DFT results

r²SCAN predicts that ZrSiO4 (space group I41/amd) (+4.5% biaxial strain in the (110) plane) has a strain energy E$_{s}$ of 42.60 meV per atom and a half-trace of the in-plane stress tensor (compression negative) of 13.43 GPa.
HSE predicts that CsAcSeTe (space group R3m) (-0.8% uniaxial strain parallel to [0001]) has an a-axis lattice constant of 4.761 Å, a length of lattice vector c of 25.86 Å, a ρ of 5.560 g/cm^3, a ⟨d$_{NN}$⟩ of 3.348 Å, a smallest first-neighbour distance of tellurium of 3.336 Å and a longest Te bond length in the first coordination shell of 3.336 Å.